With PBEsol+SOC, we obtain for Ni5AuIn2 (space group I4/mmm) (on the lattice of CoNi5In2) a density of states within about 0.2 eV of the Fermi level of 0.888 states/eV per atom, a largest spin moment on one atom of 0.126 μB and a largest orbital moment on one atom, in size of 0.010 μB. With SCAN+rVV10, we obtain for Hf5N4 (space group I4/m) a density of states within about 0.2 eV of the Fermi level of 0.402 states/eV per atom. With TM, we obtain for Zr4RuSi4 (space group C2/m) a density of states within about 0.2 eV of the Fermi level of 0.468 states/eV per atom. Calculations on ZrTiIr6 (space group Fm-3m) (+1.6% [001] uniaxial strain, lateral dimensions fixed) with TM yield a density of states within about 0.2 eV of the Fermi level of 0.731 states/eV per atom, an energy relative to the unstrained cell of 5.021 meV/atom and a uniaxial stress, positive in tension of 6.982 GPa. With rev-vdW-DF2, we obtain for AgNi3Cu3Al (space group R3m) a density of states within about 0.2 eV of the Fermi level of 0.548 states/eV per atom. With LDA, we obtain for MnRhCoSi (space group F-43m) ((001) plane strained biaxially by -1%) a density of states within about 0.2 eV of the Fermi level of 0.443 states/eV per atom, a mean Fermi velocity of 4.075 10⁵ m/s, a spin polarisation near the Fermi level of 19.93 %, a largest spin moment on one atom of 3.125 μB, a magnetocrystalline anisotropy (positive for an easy axis) of 0.045 meV/atom and a magnetocrystalline anisotropy per volume (positive for an easy axis) of 0.604 MJ/m³. Calculations on Ni4AuAl3 (space group P4/mmm) with LAK yield a density of states within about 0.2 eV of the Fermi level of 0.548 states/eV per atom. Calculations on Pt5Ni3 (space group I-4m2) with rev-vdW-DF2 yield a density of states within about 0.2 eV of the Fermi level of 1.666 states/eV per atom, a spin polarisation near the Fermi level of -37.09 % and a largest spin moment on one atom of 0.607 μB. With TM, we obtain for AlIn2N2P (space group P3m1) (strained +3.38% in shear between [11-20] and [1-100]) a density of states within about 0.2 eV of the Fermi level of 0.108 states/eV per atom. With WC, we obtain for MnWP2 (space group P6_3/mmc) a density of states within about 0.2 eV of the Fermi level of 0.495 states/eV per atom and a largest spin moment on one atom of 1.627 μB. With LDA, we obtain for FeCoPCl (space group Pmm2) a density of states within about 0.2 eV of the Fermi level of 0.643 states/eV per atom and a mean Fermi velocity of 2.323 10⁵ m/s. With LDA, we obtain for Ti6CoCu (space group I4/mmm) a density of states within about 0.2 eV of the Fermi level of 1.052 states/eV per atom. With WC, we obtain for Ba4Zn3Al (space group Pmm2) (strained +2.25% in shear between [100] and [001]) a density of states within about 0.2 eV of the Fermi level of 0.700 states/eV per atom. Calculations on Ir2NiCuAl6 (space group Amm2) (external pressure of 2.5 GPa) with BEEF-vdW yield a density of states within about 0.2 eV of the Fermi level of 0.330 states/eV per atom. With OFR2, we obtain for B2 MnPd (space group Pm-3m) ((001) plane strained biaxially by -1.2%) (remark: not the ground state) a density of states within about 0.2 eV of the Fermi level of 0.494 states/eV per atom, a mean Fermi velocity of 5.340 10⁵ m/s, a spin polarisation near the Fermi level of -45.85 %, a largest spin moment on one atom of 4.014 μB and a mean in-plane stress, positive in tension of 1.078 GPa. Experimentally, unstrained MnPd (CuAuI type, P4/mmm) has an ordered moment of 4.4 μB (for Mn, 298 K, neutron diffraction). Calculations on ScGa2Al2 (space group I4/mmm) (using the YbGa2Al2 cell parameters) with r2SCAN-L yield a density of states within about 0.2 eV of the Fermi level of 0.560 states/eV per atom. Calculations on Co3Ge (space group Cmcm) (treated as non-magnetic) with PBEsol yield a density of states within about 0.2 eV of the Fermi level of 2.125 states/eV per atom and an energy relative to the ferromagnetic start of 104.0 meV per Co atom. Calculations on Sr2FeO3H (space group Immm) with r2SCAN+rVV10 yield a density of states within about 0.2 eV of the Fermi level of 0.186 states/eV per atom, a spin polarisation near the Fermi level of 23.00 % and a largest spin moment on one atom of 3.488 μB. Calculations on LaLuAsBi (space group R3m) ((0001) plane strained biaxially by +3%, remaining dimensions unchanged) with r2SCAN yield a density of states within about 0.2 eV of the Fermi level of 0.096 states/eV per atom, an energy relative to the unstrained cell of 21.98 meV/atom and a mean in-plane stress, positive in tension of 3.878 GPa. With r2SCAN, we obtain for YTi2Ru3 (space group P4/mmm) a density of states within about 0.2 eV of the Fermi level of 0.346 states/eV per atom. Calculations on AuAg2SnBi (space group P3m1) (using the AuIn2SnBi cell parameters) with HSE06 yield a density of states within about 0.2 eV of the Fermi level of 0.319 states/eV per atom. Calculations on Ag5Mg3 (space group C2/m) with HSE03 yield a density of states within about 0.2 eV of the Fermi level of 0.264 states/eV per atom. Calculations on LaAu2ZnSn (space group P4/nmm) with r2SCAN (remark: doubtful) yield a density of states within about 0.2 eV of the Fermi level of 0.271 states/eV per atom. With LDA, we obtain for Ir3Co (space group I4/mmm) (-2% uniaxial strain parallel to [001]) a density of states within about 0.2 eV of the Fermi level of 1.246 states/eV per atom, a mean Fermi velocity of 4.118 10⁵ m/s and a largest spin moment on one atom of 0.000 μB. With r2SCAN, we obtain for CoCuInSb (space group P2/m) (+1.6% [010] uniaxial strain, lateral dimensions fixed) a density of states within about 0.2 eV of the Fermi level of 0.476 states/eV per atom, an energy relative to the unstrained cell of 2.132 meV/atom and a uniaxial stress, positive in tension of 2.621 GPa. With r2SCAN+rVV10, we obtain for GeSc2Te4 (space group R3m) a density of states within about 0.2 eV of the Fermi level of 0.190 states/eV per atom. With HSE06, we obtain for BaNiCu2 (space group R3m) a density of states within about 0.2 eV of the Fermi level of 0.375 states/eV per atom and a mean Fermi velocity of 6.975 10⁵ m/s. Calculations on Ni3AgSn2Sb (space group Cm) (at 8 GPa) with LAK yield a density of states within about 0.2 eV of the Fermi level of 0.365 states/eV per atom. Calculations on YIrGe2 (space group Cmcm) (external pressure of 6 GPa) with HSEsol yield a density of states within about 0.2 eV of the Fermi level of 0.331 states/eV per atom. With LDA, we obtain for Mo2NiPt (space group Pmm2) (external pressure of 6 GPa) a density of states within about 0.2 eV of the Fermi level of 0.794 states/eV per atom and a mean Fermi velocity of 3.413 10⁵ m/s. Calculations on CaNiO2 (space group P4/mmm) with SCAN yield a density of states within about 0.2 eV of the Fermi level of 0.484 states/eV per atom, a mean Fermi velocity of 2.233 10⁵ m/s, a spin polarisation near the Fermi level of -57.63 % and a largest spin moment on one atom of 0.494 μB. Calculations on BaCoO2 (space group P4/nmm) with PBEsol (remark: not the ground state) yield a density of states within about 0.2 eV of the Fermi level of 0.806 states/eV per atom, a spin polarisation near the Fermi level of -59.89 % and a largest spin moment on one atom of 2.221 μB.